{"formula": "L10 PtHg", "case": "(201)-oriented surface", "xc": "DFT (PBEsol)", "electron work function [eV]": 4.70}
{"formula": "Ag1 Hf1 Li2 Pt2", "sg": "#123", "case": "(001)-oriented surface", "xc": "DFT (PBEsol)", "electron work function [eV]": 3.89}
{"formula": "Cd1 In1", "sg": "#129", "case": "(102)-oriented surface", "xc": "r2SCAN+rVV10", "electron work function [eV]": 4.01}
{"formula": "Mo1 W5", "sg": "#164", "case": "(11-20)-oriented surface", "xc": "r2SCAN+rVV10", "electron work function [eV]": 4.88}